DFT results

HSE06 hybrid DFT gives an O vacancy with added 2 F near the interface of SiO2 on Si(001) (model 2) (at a depth of 0.8 Å in the Si from interface 1) (remark: one site in one model; not checked against measurements) a binding energy (positive if bound) relative to 2 separate atoms of interstitial F 7.2 Å into the Si (Fermi level at the VBM of Si) of 2.53 eV, a binding energy (positive if bound) relative to 2 separate atoms of interstitial F 7.2 Å into the Si (Fermi level at mid-gap of Si) of 3.65 eV and a binding energy (positive if bound) relative to 2 separate atoms of interstitial F 7.2 Å into the Si (Fermi level at the CBM of Si) of 3.35 eV.